First-principles data

HSE06-D3(BJ)//r²SCAN+rVV10 with a ωB97M-V cluster correction predicts that the etch step (*O)3Si(OH) + HF(g) + HF(g) → (*O)2SiF(OH) + *OH + HF(g) (HF breaking the Si-O back bond, with a second HF as the proton's relay) on non-crystalline SiO2 with free OH at an areal density of 1.4 nm⁻² (reaction site: Si, initial bonds to O: 1.62, 1.63, 1.65 and 1.66 Å, bond broken: 1.66 Å, cell area: 1.45 nm²) (remark: r2SCAN+rVV10 missed its lab check on barriers; a higher saddle may lie on the way; one patch of a glass that a learned potential made; one site of one small amorphous model; the barrier may be largely the molecule's release from another site; the surface is metastable, as it has a lower form) has an activation barrier relative to the adsorbed reactants of 1.17 eV.